Mg<sub>3</sub>ZnO<sub>4</sub> (Cm) by DFT (r2SCAN) -> computed band gap E<sub>g</sub> 3.2 eV
monoclinic Ga<sub>2</sub>O<sub>3</sub>, Al-O pair (Al<sub>Ga</sub>–O<sub>i</sub>) by hybrid DFT (HSE06) (remark: the host may rearrange around Al_Ga–O_i(+2)) -> spin magnetic moment in the +2 charge state 2 μB
CrP (Pnma), (100) surface, ending in P over Cr by DFT (r2SCAN) -> magnetic moment within the atomic spheres of the uppermost Cr atoms 2.33 μB
Ag<sub>2</sub>InGaTe<sub>2</sub>Se<sub>2</sub> (C2), (1 1 -1) facet, top layer Te, then In, from the bulk band edges by r2SCAN+rVV10 -> ionization potential 5.4 eV